DFT results

PtSSe, Cl substituting for Se in a sheet, 1 in 12
functional: mBEEF
remark: doubtful
work function Φ: 5.24 eV

Ta6VFe (I4/mmm), (100) facet, 4.5 Å thin film
functional: GAM
work function Φ: 4.42 eV

Co2AgCu (R3m), (11-20) facet, 5.2 Å thin film
functional: HSE06
remark: doubtful: the cells may be in different spin or electronic states, so their differences needn't come from the stated change
work function Φ: 4.20 eV

La3PtTe2 (I4/mmm), (100) facet, 8.9 Å thin film
functional: TM
work function Φ: 3.05 eV

Y2IrNi (P21/m), (010) facet, 8.1 Å thin film
functional: r2SCAN
work function Φ: 3.35 eV

CoSn, (10-10) film, about 10 Å thick, with Pb for the outermost Sn
functional: HSE06
remark: doubtful: the result may owe much to the strain of another method's geometry
work function Φ: 4.21 eV

La2BiTe (I41/amd), (101) facet, 11.6 Å thin film
functional: r2SCAN+SOC
work function Φ: 3.17 eV

ZrTi3N2 (Amm2), (010) facet, 10.4 Å thin film
functional: LDA
work function Φ: 3.65 eV